DFT results

With r2SCAN+rVV10, we obtain for Ruddlesden–Popper Ti2Sr3O7 a ΔHf of -3.47 eV atom⁻¹.
Calculations on a (10-11) slab of Zn2Ca (space group P63/mmc) with r2SCAN yield a surface energy of 0.89 J/m².
With PBEsol, we obtain for ZrPdSi (space group Pnma) a calculated electronic band gap of 0.00 eV.
With PBEsol, we obtain for TaGe (space group P213) a ΔHf of -0.37 eV atom⁻¹.
Calculations on Ta3Ba2RbO10 (space group P4/mmm) with r2SCAN+rVV10 yield a mean atomic volume of 15.2 Å3/atom.
With r2SCAN+rVV10, we obtain for the (100) surface of Nb3Te (space group Pm-3n) a work function of 3.86 eV.
Calculations on Mo3InTe3 (space group P63/m) with r2SCAN+rVV10 yield a ρ_calc of 7.32 g cm⁻³, an energy relative to competing phases of -8 meV/atom and an E_coh of 4.27 eV atom⁻¹.
With HSE06, we obtain for double perovskite TaLa2NaO6 a calculated min. direct gap of 5.86 eV.
With HSE06, we obtain for InAg2F6 (space group P42/mnm) a calculated electronic band gap of 0.00 eV.
With r2SCAN+rVV10, we obtain for Mg2GeSiN4 (space group Pmn21) a bulk modulus B of 176 GPa.
With RPBE, we obtain for a (2-1-13) slab of Zr2Te3 (space group R-3) a ΔE_N (RPBE) of -0.86 eV.
Calculations on In12ScY11S36 (space group Pm) with HSE06+D3 yield a ΔHf of -1.47 eV atom⁻¹.
With r2SCAN+rVV10, we obtain for SnBeAg2S4 (space group I-42m) a donor level depth EC − ED (hydrogenic model) of 34.2 meV, an aB* of a hydrogen-like donor of 22.4 Å and a static permittivity εs in the screened Coulomb potential of a point charge of 9.3.
Calculations on Zn2BaO3 (space group Cmc21) with r2SCAN yield a Wulff-averaged surface energy of 0.85 J/m², a Wulff area ratio A_{hkl}/A_total for the dominant form of 32 %, a Wulff shape flatness of 1.2 and a 5 nm particle formation energy of -1.942 eV atom⁻¹.
Calculations on ordered CuTe0.5Se1.5 (space group Cc) with HSE06+D3 yield a net magnetic moment μ of 0.00 μB/atom.
With r2SCAN, we obtain for ZnSc3O (space group Pm-3m) a modulus of rigidity of 83 GPa and a modulus of elasticity of 199 GPa.